compound & symmetry & system & method & remark & result \\
\hline
(110)-oriented ordered Zr2.5Ti0.5Zn2 surface & No. 123 & 6.9-Å-thick slab & PET-OMAD-S (machine-learned potential) & - & surface energy 1.65 J/m2 \\
Ba2CaScTi2O9 & P-3m1 & - & r2SCAN & doubtful & density of states within about 0.4 eV of the Fermi level 0.480 states/eV per atom \\
cubic Rb3Bi & Fm-3m & (110) surface, 6.3 Å film & HISS+SOC & doubtful: it includes the strain energy of another functional's geometry & surface energy 0.14 J/m2 \\
(101)-oriented Lu2BiO2 surface & No. 139 & 7.2-Å-thick slab & HSEsol & doubtful & work function 2.89 eV \\
(11-20)-oriented LaNiGa surface & No. 194 & 4.3-Å-thick slab & r2SCAN & - & density of states within about 0.2 eV of the Fermi level 0.960 states/eV per atom \\
MgCu2SnSe4 & No. 31 & - & PBEsol & - & lowest optical phonon at the zone centre (negative if imaginary) 35.64 cm⁻¹ \\
(10-10)-oriented Sc4Pd2AgIn surface & No. 166 & 4.1-Å-thick slab & PBEsol & - & density of states within about 0.2 eV of the Fermi level 1.170 states/eV per atom \\
LiCu2TaSe4 & No. 111 & Hf atom occupying a Ta lattice site (Hf_Ta), substituted fraction x = 1/4 & r2SCAN & - & substitution energy -0.18 eV \\
ordered Cd0.5Zn0.5Te & No. 26 & - & HSE12 & - & calculated band gap 2.06 eV \\
Hf3Zr3C2N4 & No. 156 & neutral Zr vacancy defect (v_Zr) (site 3 of 3), calculated in a cell of 36 atoms & PBEsol & - & density of states within about 0.4 eV of the Fermi level 0.238 states/eV per atom \\
In2Ga6P7As & No. 160 & Si atom occupying a Ga lattice site (Si_Ga) (site 5 of 6), substituted fraction x = 1/18 & PBEsol & - & calculated gap between filled and empty levels 0.000 eV \\
delafossite YCuO2 & R-3m & Ca substituting for Y, 1 in 7 & r2SCAN & - & lattice constant a 3.520 Å; lattice constant c 17.14 Å; mean distance from the doped site to its 6 nearest neighbours 2.361 Å; change in volume per atom 0.110 % \\